## Ca2MgIn3Zn4 (C222)
r2SCAN results
mean bond length at the In site for 8-fold coordination: 2.937 Å

## MgIn2Ru3Ir3Sn3 (Imm2)
r2SCAN results
mean bond length at the In site for 8-fold coordination: 2.758 Å